Simulation summary

Q: What does DFT-r2SCAN give for a Rh₂CoSn(001) slab in I4/mmm, no. 139 (top layer half a plane of CoSn, then 2 Rh)?
A: The isotropic surface stress f (tensile positive) is 1.2 N/m.

Q: What does DFT-r2SCAN give for a La₃Ni₂B₂N₃(101) slab in I4/mmm, no. 139 (top layer half a plane of N, then La and Ni)?
A: The isotropic surface stress f (tensile positive) is -0.7 N/m.

Q: What does DFT-r2SCAN give for a CaMgPt₂Si₂(0001) slab in P3̄m1, no. 164 (top layer half a plane of Ca, then PtSi)?
A: The isotropic surface stress f (tensile positive) is -0.1 N/m.

Task: estimate the DFT-r2SCAN result for the (0001) surface of LaNi2Rh3 in P6/mmm (ending in half a plane of LaNi2 over 3 Rh).
Answer: isotropic surface stress f (tensile positive) 1.7 N/m